DFT results

1. orthorhombic Co2Hf5Sb (Fmmm), Sc_Hf (3-fold site), 1 in 20: r2SCAN density of states within about 0.4 eV of the Fermi level 0.919 states/eV per atom
2. tetragonal Cu4Rh (I4/m), V_Rh^0, 30-atom cell: HSE06 density of states within about 0.4 eV of the Fermi level 0.290 states/eV per atom
3. rhombohedral Bi8Pd3Pt (R-3), Bi_i^0, 24-atom cell: HSE06 (remark: doubtful: the cells may differ in a second way, such as a distortion that only some of them made, so their differences needn't come from the stated change) density of states within about 0.4 eV of the Fermi level 0.408 states/eV per atom
4. tetragonal Ir2CaGe2 (I4/mmm), V_Ge^0, 25-atom cell: r2SCAN+SOC density of states within about 0.4 eV of the Fermi level 0.416 states/eV per atom
5. HfTi3Zn8 (P3m1), neutral Zn-on-Ti antisite (next to 4 Ti and 12 Zn), 36-atom cell: PBEsol density of states within about 0.4 eV of the Fermi level 0.716 states/eV per atom, spin polarisation near the Fermi level -6.08 %, net spin moment of the cell 9.716 μB, largest spin moment on one atom 1.004 μB
6. SnGe5 (Pmm2), Sb substituting for Ge (site 4 of 7), 1 in 20: PBEsol density of states within about 0.4 eV of the Fermi level 0.199 states/eV per atom
7. trigonal InNb6S8 (P3), S_Nb^0 (site 1 of 2), 30-atom cell: PBEsol density of states within about 0.4 eV of the Fermi level 0.345 states/eV per atom
8. cubic RhIrTiMg (F-43m), Fe_Rh, 1 in 8: PBEsol (remark: doubtful) density of states within about 0.4 eV of the Fermi level 0.293 states/eV per atom
9. tetragonal Zn2Ni6C (P4/mmm), P_C, 1 in 4: LDA density of states within about 0.4 eV of the Fermi level 0.684 states/eV per atom
10. D022 Pd3Nb, Cd_Nb, 1 in 9: rev-vdW-DF2 density of states within about 0.4 eV of the Fermi level 0.531 states/eV per atom
11. hexagonal Ti5Si3N (P63/mcm), O_i^0, 36-atom cell: HSE06 density of states within about 0.4 eV of the Fermi level 0.335 states/eV per atom
12. Ba3MgAg2 (P4/mmm), Pt substituting for Ag, 1 in 8: r2SCAN+SOC density of states within about 0.4 eV of the Fermi level 0.841 states/eV per atom